{"compound": "Ba3SrLa4N4Se4", "space_group": "P1", "method": "AM05", "remark": "doubtful: it includes the strain energy of another functional's geometry", "mixing enthalpy with respect to Pca21 BaLaNSe and Pca21 SrLaNSe [meV per atom]": 8.007}